DFT (r2SCAN) predicts that Hf3NbC4 in Pm-3m, no. 221 has a density of 11.56 g/cc, a signed distance to the hull of all other phases (positive above) of 9 meV atom⁻¹, an atomisation energy per atom of 8.01 eV per atom and a D(E_F) of 0.19 per eV per atom. DFT (r2SCAN) predicts that Ba5Mg18Ge13 in P-62m, no. 189 has an E_form of -0.5 eV per atom. DFT (r2SCAN) gives KSr4Al3(BO3)6 in R-3 a magnetic moment per atom of 0.0 Bohr magnetons per atom. hybrid DFT (HSE06) predicts that Bi2Hf5Ti17O48 in P1 has a magnetic moment per atom of 0.0 Bohr magnetons per atom. r²SCAN+rVV10 gives Tl2Nb4O11 in C2/c a density of 6.81 g/cc, a signed distance to the hull of all other phases (positive above) of 24 meV atom⁻¹ and an atomisation energy per atom of 6.30 eV per atom. DFT (r2SCAN) gives Ba3Sr2Sc4NbO13 in P4/mmm, no. 123 (remark: the magnetic order is undecided) a maximum magnetic moment on an individual atom of 0.40 μ_B, a volume magnetization μ_0M of 0.03 T, an absolute spin polarisation at the Fermi level of 70 % and a magnetic energy difference ΔE = E_other − E_FM (lowest-energy other order) of 0.0 meV per magnetic atom. DFT (r2SCAN) gives Ti3CN2 in I4/mmm, no. 139 a K_0 of 286 GPa. DFT (r2SCAN) predicts that rutile SnO2 has a shear modulus G of 98 GPa and a Young's modulus of elasticity of 255 GPa. As measured, SnO2 (P42/mnm) has a shear modulus of 101.67 GPa (rutile, 298 K, Hill average from single-crystal constants, ultrasonic pulse) and a Young's modulus of 263 GPa (298 K). DFT (r2SCAN) predicts that RbBa2PBr2 in P63/mmc, no. 194 has a K_0 of 23 GPa. DFT (r2SCAN) predicts that RhGe2 in Cmce, no. 64 has an E_form of -0.3 eV per atom. derived from HSE06, and from the study of self-trapping (r²SCAN, with the carrier's self-interaction removed), with any spin-orbit correction predicts that CsTi2O4F in Pna21, no. 33 has a calculated self-trapped electron level above the VBM (any SOC correction included in the gap) of 2.77 eV. HSE06 with spin-orbit coupling where it matters, at 300 K predicts that TmAgSe2 in Pnma (remark: without spin-orbit coupling) has a m*_DOS,h (HSE06) of 1.69 m_e. r²SCAN, quasi-harmonic to first order predicts that Na2GeO3 in Cmc21, no. 36 has a direction-averaged linear expansion coefficient α_L(300 K) computed with the r2SCAN functional of 16.2 ×10⁻⁶ K⁻¹, an average linear thermal expansion coefficient from 300 to 1000 K calculated with r2SCAN of 18.1 ×10⁻⁶ K⁻¹, a thermodynamic Gruneisen parameter γ_th at room temperature from the r2SCAN meta-GGA of 1.19 and a r2SCAN thermal pressure coefficient at room temperature of 2.79 MPa/K. DFT (r2SCAN) gives ThCo3 in Cmcm, no. 63 a maximum magnetic moment on an individual atom of 1.81 μ_B, a volume magnetization μ_0M of 0.00 T and an absolute spin polarisation at the Fermi level of 0.00 %. DFT (r2SCAN) gives Hf3Re2In(001) surface in P4/mmm, no. 123 a surface energy per unit area of 1.4 J/m². r²SCAN+rVV10 gives ordered GaSb0.5As0.5(100) surface in Pna21, no. 33 a molecular adsorption energy of H2O with the functional used of -0.74 eV.